Computed values

According to the study of a defect (r²SCAN+rVV10, against HSE06's band edges), P on S's site in GeS2 (space group Ibam) has an E_form (mid-gap Fermi level, growth conditions favoring the defect) of 1.39 eV.

At the the study of a defect (r²SCAN, against HSE06's band edges, with one trapped carrier's self-interaction removed) level, an interstitial H atom (H_i) in Pb4Zr3TiO12 (lead zirconium titanium oxide) (space group I4mm, No. 107) shows an E_form (mid-gap Fermi level, growth conditions favoring the defect) of -0.04 eV.